DFT results

formula & space group & case & theory & result \\
\hline
CdxZn1−xSe (x = 0.114) & P63mc & substitutionally disordered alloy & HSE & calculated band gap 2.37 eV \\
Fe7Zn & I4/mmm & - & r²SCAN & net magnetic moment 2.27 μB/atom \\